Simulation summary

r2SCAN+D4 predicts that AgCuBi2S2Te2 in C2 has a m_h* (harmonic average over directions) of 0.625 m0.

GGA-PBEsol predicts that ordered Mg0.875Hg0.125O in R-3m, rhombohedral has a mean electronic dielectric constant ε_∞ of 4.003 and a static refractive index n(0) averaged over directions of 2.001.

GGA-PBEsol gives PbSnGe2Si8 in P1, triclinic (remark: doubtful: it relaxed to a cell whose proportions differ from the given one's by over 8%) a formation energy of 0.1 eV atom⁻¹.

LDA gives Mn4ZnS2Te3 in R3m, rhombohedral (at the lattice parameters of ZnCd4S2Te3) a magnetic moment per atom of 2.0 μB per atom.